Simulation summary

Al<sub>3</sub>Hf<sub>5</sub>N (P6<sub>3</sub>/mcm), (0001) slab, terminated by a half-occupied layer of Hf<sub>2</sub>N over Hf<sub>3</sub>Al<sub>3</sub>
functional: r²SCAN
surface energy: 2.12 J m-2

RuCaO<sub>4</sub> (Pbcn), (111) slab, terminated by a half-occupied layer of O over O, a half-occupied layer of O and 2 O
functional: r²SCAN
surface energy: 0.48 J m-2

ScNiSi3 (Cmmm), (131) surface, ending in NiSi3 over 2 Sc
functional: r²SCAN
surface energy: 1.43 J m-2

C<sub>26</sub>H<sub>22</sub>Bi<sub>2</sub>Br<sub>6</sub>S<sub>4</sub> (P-1), (-113) slab, terminated by H over H<sub>2</sub>S
functional: r2SCAN+rVV10
surface energy: 0.18 J m-2

In<sub>2</sub>MnNiO<sub>6</sub> (P2<sub>1</sub>/c), (111) slab, terminated by 3 O over O
functional: r2SCAN+U
surface energy: 1.34 J m-2

C14 YMg2 (P63/mmc), (10-10) surface, ending in Y2Mg over 2 Mg
functional: r²SCAN
surface energy: 0.97 J m-2

ordered Cd<sub>0.75</sub>Zn<sub>0.25</sub>O (Pmn2<sub>1</sub>), (110) slab, terminated by ZnO over CdO
functional: r²SCAN
surface energy: 0.99 J m-2

Mo<sub>6</sub>EuS<sub>8</sub> (P-1), (1-10) slab, terminated by a half-occupied layer of S over S
functional: r²SCAN
surface energy: 0.56 J m-2

AgInSe2 (R-3m), (10-11) surface, ending in half a plane of Ag over Se
functional: r²SCAN
surface energy: 0.25 J m-2

VTiF<sub>6</sub> (Fm-3m), (100) slab, terminated by F over TiVF<sub>4</sub>
functional: r2SCAN+U
surface energy: 0.50 J m-2

Zr4Al3C6 (P63/mmc), (10-12) surface, ending in Al over Zr (out of 3 Zr), C (out of AlC2), Al, C (out of 4 C), AlC (out of AlC2), Zr (out of 3 Zr), C, half a plane of C, Zr, Al, 2 Zr (out of 3 Zr), C (out of AlC2), Al, 3 C (out of 4 C), AlC (out of AlC2), 2 Zr (out of 3 Zr) and C
functional: r²SCAN
surface energy: 2.65 J m-2

2H-AgGaO2 (P63/mmc), (21-30) surface, ending in AgO2 over 2 Ga
functional: r²SCAN
surface energy: 1.04 J m-2

SrHg2 (Imma), (101) surface, ending in 2 Hg over Sr
functional: r²SCAN
surface energy: 0.76 J m-2

AlSc<sub>2</sub>YC (P4/mmm), (101) slab, terminated by a half-occupied layer of YSc over ScAlC
functional: r²SCAN
surface energy: 1.80 J m-2

Ba2La2Se5 (Cmce), (100) surface, ending in Ba over 2 Se
functional: r2SCAN+rVV10
surface energy: 0.59 J m-2

NbAlO<sub>4</sub> (P2/c), (010) slab, terminated by 2 O over Al
functional: r²SCAN
surface energy: 1.12 J m-2

B2 NiGa (Pm-3m), (110) surface, ending in NiGa over NiGa
functional: r²SCAN
surface energy: 1.22 J m-2

Sc<sub>3</sub>AsTe (P2<sub>1</sub>/m), (100) slab, terminated by Sc over Te
functional: r²SCAN
surface energy: 0.89 J m-2

Bi<sub>2</sub>Se<sub>3</sub> (P2<sub>1</sub>/m), (101) slab, terminated by Bi<sub>2</sub>Se<sub>3</sub> over Bi<sub>2</sub>Se<sub>3</sub>
functional: r2SCAN+rVV10
surface energy: 0.40 J m-2

NiCaGe (P4/nmm), (100) slab, terminated by NiCaGe over NiCaGe
functional: r²SCAN
surface energy: 0.96 J m-2

CrCoO<sub>4</sub> (Cmcm), (011) slab, terminated by 4 O over Cr
functional: r2SCAN+U
surface energy: 0.50 J m-2

In<sub>3</sub>MgLa<sub>12</sub> (P4/mmm), (114) slab, terminated by In3MgLa12 over In3MgLa12
functional: r²SCAN
surface energy: 0.76 J m-2

Cr<sub>3</sub>InMn<sub>2</sub>Se<sub>8</sub> (R-3m), (0001) slab, terminated by a half-occupied layer of In over Mn
functional: r²SCAN
surface energy: 0.53 J m-2

Ba<sub>3</sub>P<sub>2</sub> (I-42d), (110) slab, terminated by a half-occupied layer of Ba over Ba<sub>2</sub>P<sub>2</sub>, P, Ba, 2 P, Ba, P, Ba<sub>2</sub>P<sub>2</sub>, 6 Ba and Ba<sub>2</sub>P<sub>2</sub>
functional: r2SCAN+rVV10
surface energy: 0.74 J m-2